First-principles data

Compound & Space group & Case & Method & Remark & Result \\
\hline
one N atom replacing one O atom in amorphous Ga-Zn oxide (Ga:Zn atomic ratio 5:1) & - & charge +1, as N bonded to an O, with O bonded to Ga at 1.95 Å, Zn at 2.14 Å, and N bonded to Ga at 1.90 Å, Ga at 1.91 Å, Ga at 2.06 Å & DFT (r2SCAN) & a learned potential made the glass & r(O–N) 1.510 angstrom; highest harmonic frequency from a partial Hessian of the defect atoms only 787 1/cm; QTAIM charge of that O atom -0.85 e; QTAIM charge of that N atom -0.95 e \\
atomic O adsorbed on α-quartz SiO2(0001) with 9.7 geminal silanols per nm² & - & adsorbate density 0.70 nm^-2 & r2SCAN+rVV10 & this method missed its lab check; at best metastable, as a reacted form is lower in r2SCAN+rVV10; a bond of the surface opens & energy of adsorption, negative when adsorption is favorable -1.07 eV; E$_{ad}$ referenced to 0.5 O$_{2}$ 1.76 eV \\
oxygen vacancy near the a-HfO$_{2}$/a-InGaZn$_{4}$O$_{7}$ interface & - & site with 1 Ga and 3 Zn neighbors in amorphous InGaZn$_{4}$O$_{7}$, 2.7 Å away from interface 1 & hybrid DFT (HSE06) & one site in one model; one charge is only metastable; includes a wider rearrangement of the stack; not converged with the cell's size; a lower structure may be missing; this method missed its lab check & +2/+1 trap level above the valence band edge of amorphous InGaZn$_{4}$O$_{7}$ 3.60 eV; (+2/+1) charge transition level below the CBM of amorphous InGaZn$_{4}$O$_{7}$ -1.13 eV; +2/+1 trap level above the valence band edge of amorphous HfO$_{2}$ 3.30 eV; (+2/+1) charge transition level below the CBM of amorphous HfO$_{2}$ 2.26 eV \\
a shorted capacitor of wurtzite AlN (0001) between Zr(0001) electrodes & - & 8 cation planes thick, hcp Zr strained to fit the film, single domain & RPBE on r2SCAN+rVV10 geometries & the same calculation in r2SCAN+rVV10 missed its lab check; an electrode reconstructed; an interface reacted; includes any change in the interface's bonding & change in electron barrier height on polarisation reversal (pointing away from the electrode minus towards it) -0.46 eV \\
an isolated pair of neutral Mn and Sb atoms & - & lowest electronic state found, positive if the Sb end is positive & scalar-relativistic r2SCAN & - & dipole at 2.2 Å internuclear separation -3.30 D; dipole at 2.4 Å internuclear separation -3.63 D \\
amorphous InGaZnO$_{4}$ & - & O atom (bonded to 1 Ga and 2 Zn at 1.83 to 1.93 Å), defect-free, melt-quenched sample 4 & DFT (r2SCAN) & such values missed their lab check; a learned potential made the glass & nuclear quadrupole coupling constant C_Q of ¹⁷O 5.15 MHz; EFG asymmetry parameter η 0.40 \\
C diffusion along the Σ5 (001) twist grain boundary in fcc Rh & - & - & DFT-PBEsol & the same calculation in r2SCAN missed its lab check & C interstitial migration barrier along [310] 1.41 eV \\
Cu$_{2}$O(100) at a bridging OH coverage of 5.6 nm⁻² (a proxy for the native oxide on Cu) versus amorphous SiO$_{2}$ at a surface OH coverage of 4.1 nm⁻² & - & initial uptake of MoCl5 after the inhibitor aniline (100 Pa; a layer with a one-molecule gap in each cell wherever it stays), at 10 Pa precursor & transition-state theory on r2SCAN+rVV10 (no better than guessing on published processes) & this method missed its lab check on sticking probabilities; first steps on ideal surfaces, not a film's selectivity; one patch of a glass that a learned potential made; the slab has a lower form; this approach missed its lab check on selectivity; uptake on SiO2 may be too low; uptake on oxidised Cu is rough & lg of the uptake rate on surface-oxidised Cu relative to that on SiO$_{2}$, at 250 °C 1.0; lg of the uptake rate on surface-oxidised Cu relative to that on SiO$_{2}$, at 400 °C 1.8; lg of the uptake rate on surface-oxidised Cu relative to that on SiO$_{2}$, at 550 °C 2.1 \\
the gas-phase reaction TaO(NMe2)3 → TaO(NMe2)2 + NMe2 & - & - & a collision-limit estimate on CCSD(T)//PBE0-D3(BJ) & not checked against measurements & maximum possible log10 k∞ at 200 °C, k∞ in s⁻¹ -22.2; maximum possible log10 k∞ at 300 °C, k∞ in s⁻¹ -14.9; maximum possible log10 k∞ at 400 °C, k∞ in s⁻¹ -9.7 \\
ferroelectric Pca2_1 ZrO$_{2}$(111) film sandwiched between Ti(0001) electrodes under short-circuit conditions & - & 6 cation planes thick, hcp Ti strained to fit the film, single domain, polarization counted from cubic fluorite & TASK on r2SCAN+rVV10 geometries & not checked against measurements; the electrode is strained by up to 7.4%; an electrode reconstructed; an interface reacted & out-of-plane E-field in the film (negative if depolarizing) 0.7 MV/cm \\
aqueous cleavage of the Si-C bond of Si(OH)3-CH=CH2 (a cluster model of a low-k film, as made or after a plasma) by HF & - & microsolvated by 3 extra waters, 1 mol/L etchant, direct reaction without forming an adduct, not the most favorable path found & PBE0-D3(BJ)/SMD//B3LYP-D4 & this method missed its lab check & overall free-energy barrier ΔG‡ (25 °C, largest climb from the reactants or any earlier minimum) 137.1 kJ mol⁻¹ \\
monoclinic HfO$_{2}$ & No. 14 & fluorine–fluorine defect pair (F$_{\mathrm{O}}$–F$_{\mathrm{O}}$), most stable configuration of each charge state & hybrid DFT (HSE06) & the pair may not be bound; not checked against measurements & (+2/0) charge transition level above the VBM at -1.5% hydrostatic volume change 5.201 eV; (+2/0) charge transition level above the VBM at +1.5% hydrostatic volume change 5.276 eV; thermodynamic transition level ε(+2/0) relative to the valence band maximum under -2% biaxial strain in the (001) plane 5.254 eV; thermodynamic transition level ε(+2/0) relative to the valence band maximum under +2% biaxial strain in the (001) plane 5.272 eV; (+2/0) charge transition level above the VBM at -1% strain under uniaxial stress along [100] 5.218 eV; (+2/0) charge transition level above the VBM at +1% strain under uniaxial stress along [100] 5.247 eV \\
zinc-blende AlP & No. 216 & silicon at an interstitial site (Si$_{\mathrm{i}}$), N$_{defect}$ = 1e20 cm^-3, charge state +2, free-carrier scattering omitted & PBEsol (partly with r2SCAN force constants) + T-matrix and Boltzmann transport & the same calculation in r2SCAN missed its lab check on dopants that give free carriers; the defect's scattering is probably a little low & LTC at 300 K with the defect modelled as massless and altering only the interatomic force constants 36.1 W m⁻¹ K⁻¹ \\
La,Al-codoped polar orthorhombic (Pca2_1) HfO$_{2}$ with La on 6.25% and Al on 6.25% of the cation sites and compensating vacancies on 3.12% of the O sites & - & stress-free, one SQS (Hf$_{28}$La$_{2}$Al$_{2}$O$_{62}$), homogeneous switching, polar layers become spacers and spacers become polar & HSE06 on r2SCAN+rVV10 geometries & not checked against measurements; the polar phase is strongly distorted; includes an atom's hop to another site & polarisation switching barrier 25.8 meV per formula unit \\
the gas-phase addition WO2Cl2 + CH4 → W(CH3O)(OH)Cl2 & - & - & transition-state theory with Eckart tunneling on PW6B95-D3(BJ)//ωB97X-D3(BJ) & not checked against measurements; needs a change of spin, so may be far slower; may be far slower at low pressure; a path in another spin may be far faster; strong spin-orbit coupling is left out & base-10 logarithm of the bimolecular rate constant in cm³ molecule⁻¹ s⁻¹ for the singlet path at 100 °C in the high-pressure limit -65.5; base-10 logarithm of the bimolecular rate constant in cm³ molecule⁻¹ s⁻¹ for the singlet path at 200 °C in the high-pressure limit -54.3; base-10 logarithm of the bimolecular rate constant in cm³ molecule⁻¹ s⁻¹ for the singlet path at 300 °C in the high-pressure limit -47.1; base-10 logarithm of the bimolecular rate constant in cm³ molecule⁻¹ s⁻¹ for the singlet path at 400 °C in the high-pressure limit -41.9 \\
rhombohedral BaTiO$_{3}$ & - & hafnium-on-barium substitution (Hf$_{\mathrm{Ba}}$) & DD-RSH-CAM & this charge state isn't settled & closest hafnium–oxygen distance, charge state +2 2.01 angstrom; displacement of Hf from the lattice site in charge state +2 0.90 angstrom; closest hafnium–oxygen distance, charge state +1 1.99 angstrom; displacement of Hf from the lattice site in charge state +1 0.89 angstrom \\
gas-phase EI fragmentation RuH$_{2}$ + e⁻ → [RuH]⁺ + H + 2e⁻ & - & - & CCSD(T)//ωB97X-D3(BJ) & not checked against measurements; a ground state's spin is unsure & thermodynamic threshold energy at 0 K 10.78 eV \\
one extra In atom in organosilicate glass (SiCOH) with a 1:1 methyl:Si ratio & - & E$_{F}$ at midgap & DD-PBE0 on r2SCAN geometries & not checked against measurements; the glass is a bond-switching model & ground-state charge state 1 e \\
*NH$_{3}$ + *O → *NH$_{2}$ + *OH on the mixed Co/Si-terminated CoSi(100) surface & - & - & harmonic transition-state theory on r2SCAN+rVV10//rev-vdW-DF2 & the same calculation in rev-vdW-DF2 missed its lab check on barriers; the energy of spin polarization is rev-vdW-DF2's; the slab's lower magnetic state isn't used & 300 °C reverse rate constant per site at unit coverages, log10(k/s⁻¹) 4.3 \\
gas-phase DI process e⁻ + Ba(OH)$_{2}$ → 2e⁻ + Ba(OH)⁺ + OH & - & - & PBE0-D3(BJ)//ωB97X-D3(BJ) & not checked against measurements & thermodynamic threshold energy at 0 K 8.85 eV \\
gas-phase dissociative ionization e⁻ + GeMe(vinyl) → GeMe⁺ + C2H3 + 2 e⁻ & - & - & PBE0-D3(BJ)//ωB97X-D3(BJ) & not checked against measurements & thermodynamic threshold energy at 0 K 10.14 eV \\
AbA BcB CbC BaB polytype of 4-layer WSe$_{2}$ & - & stacking sequence read from the bottom up, capital letters denote anions & r2SCAN+rVV10 & - & a (fixed at the monolayer value) 3.303 angstrom \\
coherently strained Ta on Al(110) & - & - & DFT-PBEsol & the same calculation in r2SCAN+rVV10 missed its lab check on wetting & incremental formation energy per atom of layer 1 vs. unstrained bulk metal (negative values indicate wetting) 1.23 eV; per-atom energy of added monolayer 2 with the unstrained bulk metal as zero -0.04 eV; per-atom energy of added monolayer 3 with the unstrained bulk metal as zero 0.25 eV; Δγ for the first monolayer, bulk-metal reference 1.72 J/m2; monolayer binding energy per adatom, relative to atoms in vacuum, for the first ML (> 0 if bound) 7.71 eV; ΔE$_{bury}$ per atom (first ML beneath one substrate layer) -1.55 eV \\
gas-phase reaction Si(SiCl3)(NMe2)3 → Si(NMe2)3 + SiCl3 & - & - & r2SCAN-D4//PBE0-D3(BJ) & - & bond dissociation enthalpy, ΔH_298 318.6 kJ mol⁻¹ \\
aqueous oxidation of the Si-H bond of Si(OSiH3)2(SiH3)-H (a cluster model of silicon's native oxide) by peracetic acid & - & with 3 extra water molecules treated explicitly, 1 mol L⁻¹ etchant, oxidation via a multistep mechanism & LC-ωPBE-D3(BJ)/SMD//B3LYP-D4 & this method missed its lab check; the change with temperature is unreliable & log10 of the pseudo-first-order Eyring rate constant per bond in s⁻¹ at 80 °C and 1 mol/L etchant -5.9 \\
bare NiO(100) & - & etch step Cl2(g) → 2 Cl (each on 1 Ni) (Cl2 breaking its Cl-Cl bond), 1.38 nm² cell & HSE06-D3(BJ)//r2SCAN+rVV10 & not checked against measurements; no Hubbard U & ΔE from the separated reactants to the product -0.30 eV \\
aqueous cleavage of the Ge-O bond of GeH2(GeH3)-OH (a cluster model of germanium) by HF2⁻ & - & associative pathway, 3 additional explicit waters, etchant concentration 1 mol/L & PBE0-D3(BJ)/SMD//B3LYP-D4 & this method missed its lab check; no saddle was found, so a constrained structure stands in for it & relative Gibbs energy of TS1 (Ge-F bond forming and H transfer, 25 °C, separated reactants taken as zero) 57.6 kJ mol⁻¹; G(TS2) − G(separated reactants) for the Ge–O bond-breaking step at 25 °C 35.8 kJ mol⁻¹ \\
amorphous Si$_{3}$N$_{4}$ with surface densities of 4.3 NH$_{2}$ and 4.3 NH per nm² & - & reaction N-H* + HfCpCl3 → N-Hf(C5H5)Cl2* + HCl (HfCpCl3 = trichloro(cyclopentadienyl)hafnium) at a full inhibitor layer of acetylacetone (enol) (bound by Hacac + NH2* → C5H7O2* + NH3; 3.4 per nm²), surface cell area 1.16 nm² & ωB97M-V//r2SCAN+rVV10 & not checked against measurements; from a constrained structure, not a true saddle; its edge-sharing tetrahedra may be unusually reactive; one patch of a glass that a learned potential made; the slab has a lower form & transition-state level, with the zero of energy at the separated reactants 4.89 eV; barrier height measured from the adsorbed state 6.06 eV; transition-state energy difference between the inhibited and uninhibited surfaces (inhibited − uninhibited, each at its best site) 5.60 eV \\
Mo segregated at the Σ5 (310)[001] symmetric tilt grain boundary in fcc Ir & - & one segregated atom for every 0.94 nm² of boundary & DFT (r2SCAN) & not checked against measurements & surface binding energy of the solute relative to a substitutional site in bulk Ir, negative for binding, at the most stable site on either fracture surface -0.27 eV \\
non-crystalline In–Ga–Zn oxide with [In]:[Ga]:[Zn] = 3:1:1 & - & Ga atom (bonded to 4 O; to 5 O without the defect; 3.86 Å from the defect) at interstitial H (charge +1; as a hydroxyl; nearest metals Ga at 2.6 Å, In at 2.6 Å, In at 2.6 Å, In at 3.0 Å and Zn at 3.2 Å) & DFT (r2SCAN) & such values missed their lab check; a learned potential made the glass & ⁷¹Ga quadrupolar coupling constant C_Q 8.2 MHz; EFG asymmetry parameter η 0.54 \\
layered hexagonal (held flat) GaN with Mg on 4.17% of the cation sites and Ti on 4.17% of the cation sites & - & stress-free, one quasi-random Ga44Mg2Ti2N48 cell & HSE06 on r2SCAN+rVV10 geometries & not checked against measurements & VBM relative to wurtzite, aligned at the anions 0.56 eV; LUMO level relative to the wurtzite phase's LUMO, aligned at the anions 0.01 eV \\
gaseous InCl2(PH3)⁻ & - & singlet, anion of: dichloro(phosphine)indium & ωB97X-D3(BJ) & - & center-to-ligand d$_{min}$(In–Cl) 2.563 angstrom; maximum centre-to-ligand In–Cl distance 2.579 angstrom; In–P distance 3.312 angstrom; Cl-In-Cl bond angle 97 °; Cl-In-P bond angle (min.) 67 °; maximum bond angle θ(Cl-In-P) 75 ° \\